Calculations on the gas-phase reaction CoCp(CO)(py) → CoCp(CO) + pyridine (py: pyridine) with PBE0-D3(BJ) (remark: this method missed its lab check; a ground state's spin is unsure) yield a bond dissociation enthalpy at 298 K of 59.4 kJ/mol and a reaction entropy at 298 K and 1 bar of 147 J/(mol K).

Calculations on the gas-phase reaction TiF3Cl → TiF3 + Cl with PBE0-D3(BJ) yield a bond dissociation enthalpy at 298 K of 391.6 kJ/mol and a reaction entropy at 298 K and 1 bar of 137 J/(mol K).

With r2SCAN-D4//PBE0-D3(BJ), we obtain for the gas-phase reaction Co(CO)2(NO)(NCMe) → Co(CO)2(NO) + MeCN (NCMe: acetonitrile) (remark: this method missed its lab check; the program warned about an electronic state) a bond dissociation enthalpy at 298 K of 117.0 kJ/mol.

With r2SCAN-D4//PBE0-D3(BJ), we obtain for the gas-phase reaction Bi(OtBu)3 → Bi(OtBu)2 + OtBu (remark: not checked against measurements) a bond dissociation enthalpy at 298 K of 260.0 kJ/mol.

Calculations on the gas-phase reaction BaCp2 → BaCp + Cp with CCSD(T)//PBE0-D3(BJ) (remark: not checked against measurements) yield a bond dissociation enthalpy at 298 K of 371.0 kJ/mol.

Calculations on the gas-phase reaction Mo(OMe)4 → Mo(OMe)3 + OMe with ωB97M(2)//PBE0-D3(BJ) (remark: not checked against measurements; a ground state's spin is unsure) yield a bond dissociation enthalpy at 298 K of 330.8 kJ/mol.

With r2SCAN-D4//PBE0-D3(BJ), we obtain for the gas-phase reaction Ti(MeCp)Cl3 → Ti(MeCp)Cl2 + Cl a bond dissociation enthalpy at 298 K of 378.7 kJ/mol.

With ωB97M(2)//PBE0-D3(BJ), we obtain for the gas-phase reaction Ti(CH2Ph)(NMe2)3 → Ti(NMe2)3 + CH2Ph a bond dissociation enthalpy at 298 K of 254.5 kJ/mol.

Calculations on the gas-phase reaction MnI(CO)5 → MnI(CO)4 + CO with CCSD(T)//PBE0-D3(BJ) yield a bond dissociation enthalpy at 298 K of 129.7 kJ/mol.

Calculations on the gas-phase reaction Hf(NMe2)3(NEt2) → Hf(NMe2)3 + NEt2 with PBE0-D3(BJ) (remark: not checked against measurements) yield a bond dissociation enthalpy at 298 K of 373.2 kJ/mol and a reaction entropy at 298 K and 1 bar of 195 J/(mol K).

Calculations on the gas-phase reaction SeH(NHMe) → SeH + NHMe with CCSD(T)//PBE0-D3(BJ) (remark: not checked against measurements) yield a bond dissociation enthalpy at 298 K of 218.7 kJ/mol.

Calculations on the gas-phase reaction MgCp2(CO) → MgCp2 + CO with PBE0-D3(BJ) (remark: not checked against measurements; a ligand is only loosely held) yield a bond dissociation enthalpy at 298 K of 5.0 kJ/mol and a reaction entropy at 298 K and 1 bar of 83 J/(mol K).